HCOOH_ad on the rhodium (111) facet already bearing Cp ligands at a surface density of 1.3 nm⁻², 1.57 nm² cell / RPBE//rev-vdW-DF2 (remark: the same calculation in rev-vdW-DF2 missed its lab check on clean surfaces) / binding energy to the surface (negative if bound) -0.03 eV
ZnEt2 adsorbed on bare WC(0001), ending in W, coverage 1.14 per nm², intact / rev-vdW-DF2 (remark: the same calculation in r2SCAN+rVV10 missed its lab check; at best metastable, as a reacted form is lower in r2SCAN+rVV10) / ΔE_ads (negative means binding) -1.63 eV
SiH₄ on Ni-terminated δ-Ni₂Si(100) (b < a < c setting) with 5.7 CO nm⁻² preadsorbed, 1.05 nm² cell / optB88-vdW//rev-vdW-DF2 (remark: the same calculation in rev-vdW-DF2 missed its lab check on clean surfaces; the layer rearranges into a higher form than its reference, and a lower one may exist; it may split as it lands) / binding energy to the surface (negative if bound) -1.25 eV / ΔΔE_ads vs. clean surface (positive = weaker binding) 0.30 eV
SiH₃CH₃ adsorbed on Si-terminated MnP-structured RhSi(011) (b < a < c) precovered with 12.6 Si nm⁻², 1.58 nm² cell / rev-vdW-DF2 (remark: this method missed its lab check on clean surfaces; the search may have missed a lower arrangement of the layer) / binding energy to the surface (negative if bound) -0.35 eV
Co(tmeda)Cl2 adsorbed on Co/Si-terminated CoSi(100) precovered with 2.6 N(CH3)2 per nm², 1.56 nm² cell, tmeda: tetramethylethylenediamine / RPBE//rev-vdW-DF2 (remark: the same calculation in rev-vdW-DF2 missed its lab check on clean surfaces; an adsorbed state may be short-lived) / binding energy to the surface (negative if bound) 1.26 eV / ΔΔE_ads vs. clean surface (positive = weaker binding) 2.40 eV
SnCl₄ precursor or reactant on an unpassivated cubic TaN (100) surface, distorted, coverage 0.65 per nm², intact / vdW-DF2 (remark: the same calculation in r2SCAN+rVV10 missed its lab check; partly dissociated, with a bond stretched by over 18%; the thin slab distorts; the surface is metastable, as it has a lower form; at best metastable, as a reacted form is lower in r2SCAN+rVV10) / ΔE_ads (negative means binding) -6.39 eV
SiF₄ on the bare (111) surface of bixbyite Y₂O₃, coverage 0.52 per nm², intact / ωB97M-V//r2SCAN+rVV10 (remark: not checked against measurements; at best metastable, as a reacted form is lower in r2SCAN+rVV10) / ΔE_ads (negative means binding) -2.52 eV
Ru(CO)₅ on Al-precovered (14.9 nm⁻²), Al-terminated RuAl(100), 1.61 nm² cell / RPBE//rev-vdW-DF2 (remark: the same calculation in rev-vdW-DF2 missed its lab check on clean surfaces; an adsorbed state may be short-lived; the layer is metastable) / binding energy to the surface (negative if bound) 0.05 eV / ΔΔE_ads vs. clean surface (positive = weaker binding) 0.45 eV
CO adsorbed on Si-terminated IrSi(011) (axes b < a < c) carrying 2.5 preadsorbed Cl per nm², 1.57 nm² cell / rev-vdW-DF2 (remark: this method missed its lab check on clean surfaces) / binding energy to the surface (negative if bound) -1.56 eV / ΔΔE_ads vs. clean surface (positive = weaker binding) -0.05 eV
CO adsorbed on Mo(321) precovered with 9.0 CO per nm², 1.11 nm² cell / rev-vdW-DF2 (remark: this method missed its lab check on clean surfaces; the surface itself rearranges; the layer rearranges into a lower form than its reference; the search may have missed a lower arrangement of the layer) / binding energy to the surface (negative if bound) -1.27 eV / ΔΔE_ads vs. clean surface (positive = weaker binding) 0.96 eV
Si₂Cl₆ on Ni/Si-terminated NiSi(111) with preadsorbed acac (1.9 nm⁻²), 1.54 nm² cell, acac: acetylacetonate / RPBE//rev-vdW-DF2 (remark: the same calculation in rev-vdW-DF2 missed its lab check on clean surfaces) / binding energy to the surface (negative if bound) 0.42 eV
SiMe4 adsorbed on 4H-SiC(0001), with one H on each top Si atom, coverage 1.02 per nm², intact / r2SCAN+rVV10 (remark: not checked against measurements) / ΔE_ads (negative means binding) -0.26 eV
HBr on aluminum-terminated D0₂₃-structured ZrAl₃(110) / optB88-vdW//rev-vdW-DF2 (remark: the same calculation in rev-vdW-DF2 missed its lab check) / binding energy to the surface (negative if bound) -0.33 eV
RuCl₄ on Si-precovered Ru(0001) (11.8 Si/nm²), 1.02 nm² cell / RPBE//rev-vdW-DF2 (remark: the same calculation in rev-vdW-DF2 missed its lab check on clean surfaces; it may split as it lands; the layer has a lower arrangement that the search missed) / binding energy to the surface (negative if bound) -3.71 eV / ΔΔE_ads vs. clean surface (positive = weaker binding) 0.19 eV
HNMe2 adsorbed on hydroxylated monoclinic ZrO2(-111), with 2.3 terminal OH, 2.3 bridging OH and 2.3 H2O per nm², coverage 0.75 per nm², intact / HSE06-D3//r2SCAN+rVV10 (remark: not checked against measurements) / ΔE_ads (negative means binding) -1.26 eV
CH3 adsorbed on Al/Ni-terminated NiAl(110) precovered with 3.0 (EtCp) per nm², 1.64 nm² cell / optB88-vdW//rev-vdW-DF2 (remark: the same calculation in rev-vdW-DF2 missed its lab check on clean surfaces) / binding energy to the surface (negative if bound) -1.58 eV
Al(CH3CH(CH2)CH3)3 adsorbed on Al-terminated θ-CuAl2(001) precovered with 7.1 Cl per nm², 1.83 nm² cell / r2SCAN+rVV10//rev-vdW-DF2 (remark: the same calculation in rev-vdW-DF2 missed its lab check on clean surfaces; the surface itself rearranges; it may split as it lands) / binding energy to the surface (negative if bound) -0.98 eV
NH2 adsorbed on fluorinated α-Al2O3(1-102), with 8.2 terminal F and 8.2 bridging F per nm², coverage 0.82 per nm², intact / HSE06-D3//r2SCAN+rVV10 (remark: not checked against measurements; the surface is metastable, as it has a lower form; a bond of the surface opens) / ΔE_ads (negative means binding) -1.94 eV
MeOH adsorbed on fluorinated hexagonal La2O3(0001), with 15.0 F per nm², coverage 0.83 per nm², intact / RPBE-D3//r2SCAN+rVV10 (remark: not checked against measurements; one of several forms of this termination; the surface is metastable, as it has a lower form; a bond of the surface opens) / ΔE_ads (negative means binding) -0.74 eV
hexafluoroacetylacetone (enol) adsorbed on fluorinated anatase TiO2(101), with 5.2 terminal F and 5.2 bridging F per nm², coverage 0.86 per nm², intact / r2SCAN+rVV10 (remark: not checked against measurements) / ΔE_ads (negative means binding) -0.57 eV
TiCl₃* on Al₃Ti(110) (Al-terminated) with 10.7 C per nm² pre-adsorbed, 1.4 nm² cell / r2SCAN+rVV10//rev-vdW-DF2 (remark: the same calculation in rev-vdW-DF2 missed its lab check on clean surfaces; the surface itself rearranges; a ligand has nearly left the adsorbed molecule; the layer has a lower arrangement that the search missed; may include a further rebuilding of the surface) / binding energy to the surface (negative if bound) -4.61 eV
Si₂H₆* on TaSi₂(10-12) (Si-terminated) with 9.2 Cl per nm² pre-adsorbed, 1.53 nm² cell / RPBE//rev-vdW-DF2 (remark: the same calculation in rev-vdW-DF2 missed its lab check on clean surfaces; the surface itself rearranges; the layer rearranges into a lower form than its reference; it may split as it lands; may include a further rebuilding of the surface; the layer is metastable) / binding energy to the surface (negative if bound) 0.18 eV
CH4 adsorbed on InP(100)-(2×2), ending in P dimers with one H each, coverage 0.72 per nm², intact / HSE06-D3//r2SCAN+rVV10 (remark: not checked against measurements) / ΔE_ads (negative means binding) -0.24 eV
H2 adsorbed on α-cristobalite SiO2(101) with 4.9 F per nm², coverage 0.61 per nm², intact / ωB97M-V//r2SCAN+rVV10 (remark: not checked against measurements) / ΔE_ads (negative means binding) -0.08 eV
SiH2(NHtBu)2 adsorbed on bare β-Si3N4(0001), coverage 0.67 per nm², intact / HSE06-D3//r2SCAN+rVV10 (remark: not checked against measurements; partly dissociated, with a bond stretched by over 18%; the surface is metastable, as it has a lower form; at best metastable, as a reacted form is lower in r2SCAN+rVV10) / ΔE_ads (negative means binding) -6.07 eV
MoCl5 adsorbed on bare GaN(10-10), coverage 1.01 per nm², intact / r2SCAN+rVV10 (remark: not checked against measurements; partly dissociated, with a bond stretched by over 18%; at best metastable, as a reacted form is lower in r2SCAN+rVV10) / ΔE_ads (negative means binding) -4.64 eV
SiH₃CH₃ adsorbed on Si-terminated CoSi₂(111) precovered with 4.0 (Cp) per nm², 1.49 nm² cell / r2SCAN+rVV10//rev-vdW-DF2 (remark: the same calculation in rev-vdW-DF2 missed its lab check on clean surfaces; the layer has a lower arrangement that the search missed) / binding energy to the surface (negative if bound) -0.36 eV
MeOH adsorbed on graphite(0001), coverage 0.77 per nm², intact / r2SCAN+rVV10 / ΔE_ads (negative means binding) -0.24 eV
TaBr₅* on Al₃Ta(110) (Al-terminated) with 17.9 Ta per nm² pre-adsorbed, 1.4 nm² cell / optB88-vdW//rev-vdW-DF2 (remark: the same calculation in rev-vdW-DF2 missed its lab check on clean surfaces; an adsorbed state may be short-lived; it may split as it lands) / binding energy to the surface (negative if bound) -7.03 eV / ΔΔE_ads vs. clean surface (positive = weaker binding) -4.66 eV
CH3CH2OH adsorbed on Ir(111) precovered with 2.9 CH2CHCH2 per nm², 1.03 nm² cell / RPBE//rev-vdW-DF2 (remark: the same calculation in rev-vdW-DF2 missed its lab check on clean surfaces) / binding energy to the surface (negative if bound) 0.37 eV
Si3H8 adsorbed on Si-terminated tetragonal WSi2(112) precovered with 6.4 Br per nm², 1.24 nm² cell / r2SCAN+rVV10//rev-vdW-DF2 (remark: the same calculation in rev-vdW-DF2 missed its lab check on clean surfaces; the surface itself rearranges; the layer has a lower arrangement that the search missed) / binding energy to the surface (negative if bound) -0.44 eV / ΔΔE_ads vs. clean surface (positive = weaker binding) 0.08 eV
aniline adsorbed on bare GaP(110), coverage 0.80 per nm², intact / rev-vdW-DF2//r2SCAN+rVV10 (remark: the same calculation in r2SCAN+rVV10 missed its lab check) / ΔE_ads (negative means binding) -1.28 eV